DFT results

compound	case	method	remark	result
interstitial H near the interface of amorphous HfO2 on amorphous In3GaZn2O8	3.0 Å into the amorphous In3GaZn2O8 from interface 1, bonded to 1 O at charge +1, bonded to 1 Hf + 1 Zn at charge -1	r²SCAN	one site in one model; one charge is only metastable; its depth differs with its charge; the same calculation in HSE06 missed its lab check	(+1/-1) charge transition level above the a-In3GaZn2O8 VBM 2.25 eV
an O vacancy near the interface of amorphous Al2O3 on amorphous In3GaZn2O8	6.7 Å into the amorphous In3GaZn2O8 from interface 2	TASK	one site in one model; the glass itself may hold the carrier; the defect moves or rebonds away from this site; a lower structure may be missing; the same calculation in HSE06 missed its lab check	(+2/0) charge transition level above the a-In3GaZn2O8 VBM 1.90 eV